Calculated properties

Calculations on the surface reaction MoF5_ads → MoF4_ads + F_ads on Mo(110) with 14.3 × 10¹⁴ cm⁻² of preadsorbed Al (surface cell area 1.12 nm²) with optB88-vdW//rev-vdW-DF2 (remark: the same calculation in rev-vdW-DF2 missed its lab check on clean surfaces' barriers; an adsorbed state may be short-lived; it may split as it lands) yield an ETS − EIS, with the adsorbed reactant as initial state of 0.03 eV.

With r²SCAN+rVV10//rev-vdW-DF2, we obtain for CH3CH2OH(ads) → CH3CH2O(ads) + H(ads) on Ir(111) with 1.9 nm⁻² of preadsorbed hexafluoroacetylacetonate (1.61 nm² cell, hfac: hexafluoroacetylacetonate) (remark: the same calculation in rev-vdW-DF2 missed its lab check on clean surfaces' barriers) an ETS − EIS, with the adsorbed reactant as initial state of 1.20 eV and a reverse activation barrier from the separately adsorbed products of 0.63 eV.